r2SCAN with HSE06 band edges run on hafnium vanadate (Pa-3), Hf-site Nb (remark: further charges may be stable) finished: transition level above valence band (+1/0) = 3.40 eV, transition level below conduction band (+1/0) = 0.74 eV
r2SCAN with HSE06 band edges run on Ag6W3O8(TeO3)4 (C2/c), W self-interstitial finished: transition level above valence band (+1/0) = 2.26 eV, transition level below conduction band (+1/0) = 1.63 eV
HSE06 hybrid DFT run on strontium hafnium oxide (Pnma), Hf self-interstitial (remark: further charges may be stable) finished: transition level above valence band (+4/+2) = 4.29 eV, transition level below conduction band (+4/+2) = 1.57 eV, transition level above valence band (+2/0) = 4.91 eV, transition level below conduction band (+2/0) = 0.95 eV, transition level above valence band (0/-1) = 5.56 eV, transition level below conduction band (0/-1) = 0.29 eV
HSE06 hybrid DFT run on TlTaS3 (Pnma), Ta-site W finished: transition level above valence band (+1/0) = 0.63 eV, transition level below conduction band (+1/0) = 0.46 eV, transition level above valence band (0/-1) = 1.00 eV, transition level below conduction band (0/-1) = 0.09 eV
r2SCAN with HSE06 band edges run on rhombohedral barium metatitanate (R3m), Ba self-interstitial finished: transition level above valence band (+2/+1) = 3.55 eV, transition level below conduction band (+2/+1) = 0.42 eV
HSE06 hybrid DFT run on BeGeAs2 (I-42d), interstitial Ge finished: transition level above valence band (+2/0) = 0.66 eV, transition level below conduction band (+2/0) = 0.64 eV
r2SCAN with HSE06 band edges run on TaVO5 (P21/c), vanadium vacancy, 4e site (0.15, 0.74, 0.56) finished: transition level above valence band (+3/+2) = 1.87 eV, transition level below conduction band (+3/+2) = 1.74 eV
r2SCAN with HSE06 band edges run on Ruddlesden-Popper Sr2HfO4 (I4/mmm), Hf-on-Sr antisite defect (remark: further charges may be stable; The perfect crystal gains by a distortion that a defect or a carrier set off in another calculation, so it is probably unstable at 0 K, and these numbers are for the undistorted form; From another starting structure this defect rearranged the whole cell, so a lower form exists, its energies are upper limits, and its levels may be wrong) finished: transition level above valence band (+2/+1) = 4.37 eV, transition level below conduction band (+2/+1) = 0.89 eV, transition level above valence band (+1/0) = 4.41 eV, transition level below conduction band (+1/0) = 0.86 eV
HSE06 hybrid DFT run on Cu2MgGeTe4 (I-42m), Ge-site Sb finished: transition level above valence band (+1/0) = 0.46 eV, transition level below conduction band (+1/0) = 0.42 eV
HSE06 hybrid DFT run on Sb2TeSe2 (R3m), Sb self-interstitial finished: transition level above valence band (+3/+1) = 0.53 eV, transition level below conduction band (+3/+1) = 0.11 eV
r2SCAN meta-GGA run on a-AlN, Al-site Ir, avg. over sites (remark: the same calculation in HSE06 failed its lab check in oxides; a learned potential made the glass) finished: transition level above valence band (+2/+1) = -0.06 eV, transition level above valence band (+1/0) = 0.68 eV, transition level above valence band (0/-1) = 1.43 eV, transition level above valence band (-1/-2) = 1.78 eV, transition level above valence band (0/-2) = 1.61 eV
r2SCAN with HSE06 band edges run on CaTi2O5 (Pbam), Ca vacancy (remark: further charges may be stable) finished: transition level above valence band (+4/+2) = 0.81 eV, transition level below conduction band (+4/+2) = 3.48 eV, transition level above valence band (+2/0) = 1.35 eV, transition level below conduction band (+2/0) = 2.94 eV, transition level above valence band (0/-2) = 1.39 eV, transition level below conduction band (0/-2) = 2.90 eV
HSE06 hybrid DFT run on YBS3O12 (C2/c), Y-site Zr finished: transition level above valence band (0/-1) = 6.87 eV, transition level below conduction band (0/-1) = 0.69 eV
r2SCAN with HSE06 band edges run on o-hafnium(IV) oxide (Pca21), interstitial Co finished: transition level above valence band (0/-1) = 4.92 eV, transition level below conduction band (0/-1) = 1.17 eV
DD-RSH-CAM run on titanium disulphide (R-3m), S self-interstitial finished: transition level above valence band (+2/0) = 0.42 eV, transition level below conduction band (+2/0) = 0.32 eV
DD-RSH-CAM run on Ba2SrSeO6 (Fm-3m), Ba self-interstitial (remark: further charges may be stable) finished: transition level above valence band (+2/0) = 3.41 eV, transition level below conduction band (+2/0) = 2.84 eV